Simulation summary

OH-terminated m-ZrO2(-111) (4.5 bridging OH nm⁻²), N atom (in C4H11N2Zr; bonded to 2 C and Zr) of the adsorbed product of the step O-Zr(NMe2)3* → O-Zr(NMe2)(NMeCH2)* + HNMe2 (earlier: Zr(NMe2)4 binds at O-H and loses NMe2 as HNMe2), θ = 0.75 nm⁻² by PBEsol ΔSCF on r²SCAN+rVV10 geometries (remark: not checked against measurements; the product may have lower forms) => core-level N 1s binding-energy shift (relative to N bonded to 2 C and Zr in gaseous Zr(NMe2)4) -0.92 eV
bare α-Al2O3(0001), N atom (bonded to 2 C and Ta) of intact adsorbed Ta(NtBu)(NEt2)3, coverage 0.73 per nm² by HSE06 ΔSCF on r²SCAN+rVV10 geometries (remark: not checked against measurements; partly dissociated, with a bond stretched by over 18%) => core-level N 1s binding-energy shift (relative to N bonded to 2 C and Ta in gaseous Ta(NtBu)(NEt2)3) 0.41 eV